{"compound": "(101) surface of α-cristobalite SiO₂ with a single-silanol density of 4.9 nm⁻²", "system": "surface O atom (bonded to Si, and to Mo of the adsorbate; 0.1 Å above the adsorbate-free surface's top heavy atom) beside the adsorbed product of the step O-MoOCl3* + H2O → O-MoOCl2(OH)* + HCl (earlier: MoOCl4 binds at O-H and loses Cl as HCl), coverage = 0.61/nm2", "method": "HSE06 ΔSCF on r2SCAN+rVV10 geometries", "remark": "its lab check passed, but had no case like this; the product may have lower forms", "O 1s BE (vs. E_vac of the adsorbate-free surface, one-point calibration to experiment) [eV]": 537.42, "XPS chemical shift of O 1s from the substrate component [eV]": -0.53}
{"compound": "an O vacancy holding one H in amorphous In2O3", "system": "charge -1, with H bonded to In at 1.92 Å, In at 1.93 Å, and 2.41 Å from the nearest O", "method": "r2SCAN", "remark": "a learned potential made the glass; this method's wavenumbers just missed their lab check", "highest harmonic wavenumber of H [cm-1]": 1340, "Bader atomic charge of H [e]": -0.46}